DFT results

HSE predicts that the $\mathrm{Ti_{Al}}$-$\mathrm{Y_{Al}}$ associate in wurtzite aluminium nitride (charge -1, spin 1, about Cs symmetry, nucleus: Al with 4 N at 1.83 to 1.91 Å, 3.17 Å from the atom with the most spin, mean of 2 alike) (remark: the isotropic part lacks core polarization) has a ²⁷Al isotropic hyperfine coupling constant of 5.29 MHz and a ²⁷Al dipolar hyperfine coupling b (A$_∥$ = a$_{iso}$ + 2b) of 0.60 MHz.
PBEsol on HSE06 geometries predicts that vanadium on the Al site in corundum (aluminum(III) oxide) (charge 0, spin 1, about C3 symmetry, nucleus: Al with 6 O at 1.85 to 1.97 Å, 3.52 Å from the atom with the most spin, mean of 6 alike) (remark: the isotropic part lacks core polarization) has a ²⁷Al isotropic hyperfine coupling constant of 4.89 MHz and a ²⁷Al dipolar hyperfine coupling b (A$_∥$ = a$_{iso}$ + 2b) of 0.65 MHz.